Computed values

H3O⁺-assisted cleavage of the Si–N bond of Si(NHSiH3)2F-NHSiH3 (a Si3N4 model cluster) by HF in water, microsolvated by 3 additional H2O, c(preassociated etchant) = 1 mol/L, associative path / ωB97M-V/C-PCM//B3LYP-D4 (remark: this method missed its lab check) / ΔG(isolated reactants → TS3) at 25 °C with the Si-O bond forming in TS3: -29.0 kJ mol⁻¹ / free energy of the adduct INT4 relative to the isolated reactants at 25 °C: -62.0 kJ mol⁻¹ / relative Gibbs energy of intermediate 5 (adduct, 25 °C, separated reactants = 0): -35.2 kJ mol⁻¹ / free energy ΔG of the fifth activated complex (2 hydrogen transfers) relative to the separate reactants at 25 °C: -25.1 kJ mol⁻¹ / INT6 adduct free energy at 25 °C referenced to infinitely separated reactants: -88.7 kJ mol⁻¹ / Gibbs energy ΔG of transition state 6 (silicon–nitrogen bond cleavage) at 25 °C referenced to the reactants at infinite separation: -51.3 kJ mol⁻¹
aqueous cleavage of the B-N bond of B(OH)2-NHBH2 (a cluster model of boron nitride) by HF, 3 extra explicit H2O, [etchant] = 1 M, associative pathway / LC-ωPBE-D3(BJ)/SMD//B3LYP-D4 (remark: this method missed its lab check; in ωB97M-V/SMD it lies below a neighboring minimum, so is no barrier from that side) / TS3 free energy vs. free reactants (B-N bond rupture, 25 °C): 45.6 kJ mol⁻¹
neutral Si–O bond hydrolysis in Si(OSiH3)2Cl–OSiH3 (SiO2 cluster model) in water, extra explicit H2O: 3, medium: pure water, mechanism: associative / r²SCAN-D4/SMD//B3LYP-D4 (remark: this method missed its lab check; in ωB97M-V/SMD it lies below a neighboring minimum, so is no barrier from that side) / relative Gibbs energy of the third transition state (hydrogen transfer, 25 °C, separated reactants = 0): 49.4 kJ mol⁻¹
Si–O bond cleavage in Si(OH)F2-OSi(OH)3 (a cluster model of SiO2) by HF2⁻ in aqueous solution, 3 extra explicit H2O, [etchant] = 1 M, associative pathway / ωB97M-V/SMD//B3LYP-D4 (remark: this method missed its lab check; in ωB97M-V/SMD it lies below a neighboring minimum, so is no barrier from that side) / relative Gibbs energy of the third transition state (hydrogen transfer, 25 °C, separated reactants = 0): -8.0 kJ mol⁻¹ / relative Gibbs energy of TS4 (Si-O bond breaking, 25 °C, separated reactants set to zero): -10.8 kJ mol⁻¹
OH⁻-mediated Si–N bond breaking in the Si(NHSiH3)2(OH)-NHSiH3 cluster model of silicon nitride in water, 3 extra explicit H2O, [etchant] = 1 M, associative pathway / LC-ωPBE-D3(BJ)/SMD//B3LYP-D4 (remark: this method missed its lab check; in ωB97M-V/SMD it lies below a neighboring minimum, so is no barrier from that side) / TS3 free energy vs. free reactants (Si-N bond rupture, 25 °C): 54.2 kJ mol⁻¹
Si-O bond breaking by HF(aq) together with H3O⁺(aq) in a cluster model of HSQ (SiH3-OSiH3), microsolvated by 3 additional H2O, c(preassociated etchant) = 1 mol/L, associative path / LC-ωPBE-D3(BJ)/SMD//B3LYP-D4 (remark: this method missed its lab check; no saddle was found, so a constrained structure stands in for it) / TS3 free energy vs. free reactants (Si-O bond rupture, 25 °C): 33.3 kJ mol⁻¹
SiGe etching by aqueous HF2⁻ plus NH4⁺ (cluster SiH2(GeH3)-GeH3, Si-Ge bond broken), microsolvated by 3 additional H2O, c(preassociated etchant) = 1 mol/L, associative path / PBE0-D3(BJ)/SMD//B3LYP-D4 (remark: this method missed its lab check; no saddle was found, so a constrained structure stands in for it) / Gibbs free energy of TS3 (Si–F bond formation with H transfer) relative to the separated reactants at 25 °C: 94.0 kJ mol⁻¹
the aqueous cleavage of the Y-O bond of Y(OH)F(H2O)-OY(OH)2(H2O) (a cluster model of Y2O3) by HF2⁻, 3 further explicit waters, etchant at 1 mol/L, a path on which the metal first binds the new group / LC-ωPBE-D3(BJ)/SMD//B3LYP-D4 (remark: this method missed its lab check; no saddle was found, so a constrained structure stands in for it; includes the metal's uptake of water; the metal may hold too few waters; forms with a further bridge, which can be much lower, were left out) / TS3 free energy vs. free reactants (Y-O bond rupture, 25 °C): -81.2 kJ mol⁻¹
splitting of the silicon model compound Si(SiH3)2(OH)-SiH3 at the Si-Si bond by HF in water, 6 extra explicit H2O, [etchant] = 1 M, associative pathway / r²SCAN-D4/SMD//B3LYP-D4 (remark: this method missed its lab check; in ωB97M-V/SMD it lies below a neighboring minimum, so is no barrier from that side) / relative Gibbs energy of the third transition state (hydrogen transfer, 25 °C, separated reactants = 0): 73.3 kJ mol⁻¹
BF2-OSi(OH)3 + HF + H3O⁺ reaction in water (B-O cleavage, borosilicate glass cluster model), microsolvated by 3 additional H2O, c(preassociated etchant) = 1 mol/L, associative path / ωB97M-V/C-PCM//B3LYP-D4 (remark: this method missed its lab check; no saddle was found, so a constrained structure stands in for it) / TS3 free energy vs. free reactants (B-O bond rupture, 25 °C): 40.6 kJ mol⁻¹
aqueous cleavage of the Si-O bond of Si(OPO(OH)2)(OSiH3)2-OSiH3 (a cluster model of SiO2) by water, extra explicit H2O: 3, medium: pure water, mechanism: associative / LC-ωPBE-D3(BJ)/SMD//B3LYP-D4 (remark: this method missed its lab check; in ωB97M-V/SMD it lies below a neighboring minimum, so is no barrier from that side) / relative Gibbs energy of the third transition state (hydrogen transfer, 25 °C, separated reactants = 0): 32.1 kJ mol⁻¹
cleavage of the Ge–O bond by HF in water for the GeF3-OSiH3 cluster model of oxidized SiGe, 3 extra explicit H2O, [etchant] = 1 M, associative pathway / ωB97M-V/C-PCM//B3LYP-D4 (remark: this method missed its lab check; in ωB97M-V/SMD it lies below a neighboring minimum, so is no barrier from that side) / relative Gibbs energy of the third transition state (hydrogen transfer, 25 °C, separated reactants = 0): -43.0 kJ mol⁻¹ / G_rel of the 4th TS (H transfer, 25 °C, zero at separated reactants): -30.4 kJ mol⁻¹
H2SO4-induced splitting of the Si–N bond in a water-solvated silicon nitride cluster (SiF3-N(SiH3)2), microsolvated by 3 additional H2O, c(preassociated etchant) = 1 mol/L, associative path / ωB97M-V/C-PCM//B3LYP-D4 (remark: this method missed its lab check; in ωB97M-V/SMD it lies below a neighboring minimum, so is no barrier from that side) / relative Gibbs energy of the third transition state (hydrogen transfer, 25 °C, separated reactants = 0): 30.8 kJ mol⁻¹
aqueous cleavage of the Si-N bond of Si(SiH3)2(NH2)-NHSiH3 (a cluster model of silicon-rich nitride) by acid hydrolysis with H3O⁺, 3 extra explicit H2O, [etchant] = 1 M, associative pathway / LC-ωPBE-D3(BJ)/SMD//B3LYP-D4 (remark: this method missed its lab check; no saddle was found, so a constrained structure stands in for it) / TS3 free energy vs. free reactants (Si-N bond rupture, 25 °C): -12.8 kJ mol⁻¹
Si–Sn bond cleavage in SiH3-SnH3 (a cluster model of SiGeSn) by HF2⁻ in aqueous solution, 3 extra explicit H2O, [etchant] = 1 M, associative pathway / ωB97M-V/SMD//B3LYP-D4 (remark: this method missed its lab check; in ωB97M-V/SMD it lies below a neighboring minimum, so is no barrier from that side) / Gibbs free energy of TS3 (Si–F bond formation with H transfer) relative to the separated reactants at 25 °C: 38.0 kJ mol⁻¹
the aqueous cleavage of the Si-Si bond of Si(SiH3)2(OH)-SiH3 (a cluster model of silicon) by F⁻, 1 further explicit water, etchant at 1 mol/L, associative path / ωB97M-V/SMD//B3LYP-D4 (remark: this method missed its lab check; in ωB97M-V/SMD it lies below a neighboring minimum, so is no barrier from that side; with so few waters the separated reactants lie too high, so the etchant seems too reactive) / relative Gibbs energy of the third transition state (hydrogen transfer, 25 °C, separated reactants = 0): 10.2 kJ mol⁻¹
aqueous cleavage of the Si-O bond of Si(OH)3-OH by HF with HCl, microsolvated by 3 additional H2O, c(preassociated etchant) = 1 mol/L, associative path / r²SCAN-D4/SMD//B3LYP-D4 (remark: this method missed its lab check) / TS3 free energy vs. free reactants (Si-O bond rupture, 25 °C): 17.3 kJ mol⁻¹ / relative Gibbs energy of the post-reaction complex (25 °C, separated reactants as zero): -15.4 kJ mol⁻¹
neutral Ge–O bond hydrolysis in Ge(OH)F2–OGe(OH)3 (GeO2 cluster model) in water, extra explicit H2O: 3, medium: pure water, mechanism: associative / LC-ωPBE-D3(BJ)/SMD//B3LYP-D4 (remark: this method missed its lab check; in ωB97M-V/SMD it lies below a neighboring minimum, so is no barrier from that side) / relative Gibbs energy of the third transition state (hydrogen transfer, 25 °C, separated reactants = 0): 3.6 kJ mol⁻¹ / G_rel of the 4th TS (H transfer, 25 °C, zero at separated reactants): 10.7 kJ mol⁻¹
the aqueous cleavage of the Ge-Si bond of Ge(OSiH3)2(SiH3)-SiH3 (a cluster model of SiGe under its native oxide) by F⁻, 3 further explicit waters, etchant at 1 mol/L, associative path / ωB97M-V/C-PCM//B3LYP-D4 (remark: this method missed its lab check; in ωB97M-V/SMD it lies below a neighboring minimum, so is no barrier from that side) / relative Gibbs energy of the third transition state (hydrogen transfer, 25 °C, separated reactants = 0): 113.5 kJ mol⁻¹
NH2O⁻-mediated Si–N bond breaking in the Si(NH2)2(OH)-NHSiH3 cluster model of silicon nitride in water, 3 extra explicit H2O, [etchant] = 1 M, associative pathway / LC-ωPBE-D3(BJ)/SMD//B3LYP-D4 (remark: this method missed its lab check; in ωB97M-V/SMD it lies below a neighboring minimum, so is no barrier from that side) / TS3 free energy vs. free reactants (Si-N bond rupture, 25 °C): 52.5 kJ mol⁻¹
splitting of Si(OH)F2-OH at its Si-O bond by HF with water as the solvent, 3 extra explicit H2O, [etchant] = 1 M, associative pathway / r²SCAN-D4/SMD//B3LYP-D4 (remark: this method missed its lab check; the vibrations don't confirm a saddle) / TS3 free energy vs. free reactants (Si-O bond rupture, 25 °C): 20.3 kJ mol⁻¹
H3O⁺-assisted cleavage of the Si–O bond by HF in water for the SiF3-OSi(OSiH3)3 cluster model of SiO2, microsolvated by 3 additional H2O, c(preassociated etchant) = 1 mol/L, associative path / r²SCAN-D4/SMD//B3LYP-D4 (remark: this method missed its lab check; in ωB97M-V/SMD it lies below a neighboring minimum, so is no barrier from that side) / relative Gibbs energy of the third transition state (hydrogen transfer, 25 °C, separated reactants = 0): 23.7 kJ mol⁻¹
the aqueous cleavage of the Si-N bond of Si(NH2)(OH)2-NHSiH3 (a cluster model of silicon nitride) by HF with H3O⁺, 3 further explicit waters, etchant at 1 mol/L, its parts already together, associative path / ωB97M-V/C-PCM//B3LYP-D4 (remark: this method missed its lab check; no saddle was found, so a constrained structure stands in for it) / TS3 free energy vs. free reactants (Si-N bond rupture, 25 °C): -65.3 kJ mol⁻¹
splitting of the silicon model compound Si(SiH3)F2-SiH3 at the Si-Si bond by NH3 in water, 3 extra explicit H2O, [etchant] = 1 M, associative pathway / PBE0-D3(BJ)/SMD//B3LYP-D4 (remark: this method missed its lab check; in ωB97M-V/SMD it lies below a neighboring minimum, so is no barrier from that side) / G(TS3, 2 H transfers) − ΣG(isolated reactants) at 25 °C: 78.8 kJ mol⁻¹